Computed values

r2SCAN+rVV10 gives the reaction HfCp2Me2 → Hf(C5H5)2Me* + Me* (HfCp2Me2 = bis(cyclopentadienyl)dimethylhafnium) at a full inhibitor layer of acetic acid (bound by AcOH → C2H3O2* + ½ H2; 6.7 per nm²), less one molecule per cell, on clean Cu(111) (1.48 nm² periodic slab model) (remark: an unconfirmed saddle; the inhibitors move aside, over an unknown barrier) a Bader charge of the reacting Cu atom at the transition state of 0.16 e, a Bader charge of the reacting Hf atom at the transition state of 1.98 e and a Bader charge of the reacting C atom at the transition state of -0.35 e.